First-principles data

[Cr(H₂O)₆]³⁺(aq), octahedral quartet, three unpaired electrons by ωB97M-V/SMD//B3LYP-D4 with 12 explicit outer waters -> mean total intrinsic atomic orbital charge on the outer waters 1.02 e
gas-phase reaction Ru(C6H6)(C4H6) → Ru(C6H6) + butadiene, C4H6: butadiene by PBE0-D3(BJ) (remark: not checked against measurements) -> bond dissociation enthalpy at 298 K 342.5 kJ/mol, reaction entropy at 298 K and 1 bar 199 J/(mol K)
t-HfO₂:Ca (P42/nmc) with 3.12% Ca on the cation sublattice and 1.56% charge-compensating V_O on the O sublattice, in-plane cell vectors of the polar phase's (111) plane scaled by +1% biaxial strain, own orientation of lowest energy, one special quasi-random Hf₃₁CaO₆₃ cell by LDA (remark: not checked against measurements; the tetragonal cell is distorted, and is tetragonal only on average) -> mean optical permittivity 5.09
thermal ALD of Ru on Ru(0001) from Ru(acac)2(CO)2, then HI, then H2, doses: 10 Pa for 2 s then 100 Pa for 10 s then 100 Pa for 10 s, with 5 s purges, acac: acetylacetonate by a mean-field microkinetic model on RPBE//rev-vdW-DF2 (worse than guessing on published processes) (remark: this model missed its lab check; the model has no sink for the precursor's carbon, so any that stays limits growth; no growth of Ru; that may be false, as this functional puts deposition too far uphill) -> net Ru growth per cycle (100 °C) 0.00 atoms/nm², net Ru growth per cycle (200 °C) 0.00 atoms/nm², net Ru growth per cycle (300 °C) 0.00 atoms/nm², net Ru growth per cycle (400 °C) 0.00 atoms/nm²
pristine cobalt (0001) substrate, Si atom (in C3H9Si; bonded to 3 C, and to 3 Co of the surface) of reacted SiHMe3 (split into C3H9Si (on Co) and H (on Co)), surface concentration Γ = 1.19 nm⁻² by r2SCAN ΔSCF on r2SCAN+rVV10 geometries (remark: its lab check passed, but had no case like this; other products may be lower) -> core-level Si 2p3/2 binding energy (from the Fermi level, calibrated to one measured line) 99.37 eV
hydroxyl-terminated bixbyite Y₂O₃(111) with 3.1 bridging OH groups per square nanometer, surface O atom (bonded to H and 3 Y; 0.1 Å below the surface's top heavy atom; one of 3 alike) by PBEsol ΔSCF on r2SCAN+rVV10 geometries (remark: its lab check passed, but had no case like this) -> core-level O 1s binding energy (from the vacuum level, calibrated to one measured line) 535.97 eV, core-level O 1s binding-energy shift (relative to the substrate's own line) 2.82 eV
F on O's site in amorphous In-Ga-Zn oxide (In:Ga:Zn = 5:1:6), at an O site originally bonded to Zn at 2.02 Å, In at 2.14 Å, Zn at 2.24 Å, In at 2.36 Å by HSE (remark: a learned potential made the glass; not checked against measurements; one site in one model) -> reaction energy of filling the O vacancy (negative if favourable) (from ½F2, charge 0 when empty and +1 when filled, Fermi level at the conduction band minimum) -4.41 eV, reaction energy of filling the O vacancy (negative if favourable) (from ½F2, charge +2 when empty and +1 when filled, Fermi level at the conduction band minimum) -4.23 eV
amorphous oxide with a metal composition of In:Ga:Zn = 2:2:1, Ga atom (bonded to 4 O; 2.34 Å from the defect) at interstitial H (charge -1; as a hydroxyl; nearest metals Ga at 2.3 Å, In at 2.7 Å, Ga at 2.9 Å, In at 2.9 Å and Ga at 2.9 Å) by r²SCAN (remark: not checked against measurements; a learned potential made the glass; metals trap two of the electrons, and in HSE06 such forms are almost never as stable as charge +1; without the cell's charged background, about 0.2 eV higher per unit of positive charge; with the core hole its sign may differ) -> initial-state Ga 1s binding-energy shift (relative to its element's mean in the defect-free film) 0.24 eV, initial-state Ga 1s binding-energy shift (relative to the same atom without the defect) 0.12 eV
amorphous InGaZnO4 of low density (5.53 g/cm³), Zn atom (bonded to 4 O at 1.91 to 2.20 Å), defect-free, quenched sample 4 by r2SCAN with semicore states (remark: such values missed their lab check; a learned potential made the glass) -> quadrupole coupling C_Q of ⁶⁷Zn -39.1 MHz
zinc telluride (F-43m, No. 216), (111) intrinsic stacking fault, 2% in-plane biaxial tension (strain) by r²SCAN (remark: not checked against measurements) -> fault energy 29.7 mJ/m²
amorphous In-Ga-Zn oxide (In:Ga:Zn = 3:1:2), O atom (bonded to 3 In and 1 Ga; 3.62 Å from the defect) at an O vacancy holding one H (charge +1; as H on metal; the missing O was bonded to 3 In; nearest metals In at 2.0 Å, In at 2.3 Å, In at 2.5 Å, Zn at 3.6 Å and In at 3.7 Å) by r²SCAN (remark: such values missed their lab check; a learned potential made the glass) -> quadrupole coupling C_Q of ¹⁷O 2.98 MHz, field-gradient asymmetry η 0.49
an SnS-type monolayer of GeS, at +2% biaxial strain, relaxed from a polar start by GGA-PBEsol (remark: not checked against measurements) -> lattice constant along the armchair axis 4.112 Å, lattice constant along the zigzag axis 3.811 Å, thickness between its outer atomic planes 2.43 Å, polar displacement of the metals along the armchair axis 0.408 Å, in-plane 2D polarization 375 pC/m, effective charge of a metal atom over its polar displacement 4.5 e
a-SiO₂ slab with 4.1 surface OH per nm², reaction O-[C3H9Si]* + Hf(NEtMe)4 → O-Hf(NEtMe)3* + [C3H9Si]NEtMe (Hf(NEtMe)4 = tetrakis(ethylmethylamido)hafnium) at a full inhibitor layer of (dimethylamino)trimethylsilane (bound by SiMe3(NMe2) + H* → SiC3H9* + C2H7N; 2.8 per nm²), less one molecule per cell,, 1.45 nm² supercell by r2SCAN+rVV10 (remark: not checked against measurements; one patch of a glass that a learned potential made; other bonds change too; the slab has a lower form) -> reaction energy (from the separated reactants to the separated products) -2.08 eV
4H-silicon carbide, Li_Si center, 4H phase, silicon k position, q = -3, 1×10²⁶ defects/m³, no scattering by free electrons or holes by PBEsol (partly with r2SCAN force constants) + T-matrix and Boltzmann transport (remark: the same calculation in r2SCAN missed its lab check on dopants that give free carriers; the defect's scattering is probably a little low) -> mean phonon-defect scattering rate from the force-constant change alone (2 THz) 0.19 ns⁻¹, mean phonon-defect scattering rate from the force-constant change alone (3 THz) 0.98 ns⁻¹, mean phonon-defect scattering rate from the force-constant change alone (4 THz) 3.8 ns⁻¹, mean phonon-defect scattering rate from the force-constant change alone (6 THz) 180 ns⁻¹, mean phonon-defect scattering rate from the force-constant change alone (8 THz) 110 ns⁻¹, mean phonon-defect scattering rate from the force-constant change alone (12 THz) 130 ns⁻¹
amorphous Al₂O₃ surface with OH at an areal density of 7.2 nm⁻², C atom (in CH3; bonded to 3 H, and to Al of the surface) of reacted AlMe3 (split into C2H6Al (on O) and CH3 (on Al)), surface concentration Γ = 0.90 nm⁻² by r2SCAN ΔSCF on r2SCAN+rVV10 geometries (remark: not checked against measurements; one small patch, and a learned potential made the glass; the surface is metastable, as it has a lower form; other products may be lower) -> core-level C 1s binding-energy shift (relative to C bonded to 3 H and Al in gaseous AlMe3) -1.82 eV, initial-state part of the C 1s shift (relative to C bonded to 3 H and Al in gaseous AlMe3) -0.87 eV, final-state (screening) part of the C 1s shift (relative to C bonded to 3 H and Al in gaseous AlMe3) -0.95 eV
L12 Al3Lu (Pm-3m) by RPBE (remark: not checked against measurements) -> ballistic conductance per area (across the (001) plane) 0.607 ×10¹⁵ S/m², ballistic conductance per area (across the (110) plane) 0.604 ×10¹⁵ S/m², ballistic conductance per area (across the (111) plane) 0.584 ×10¹⁵ S/m², ballistic conductance per area (mean over all planes) 0.601 ×10¹⁵ S/m²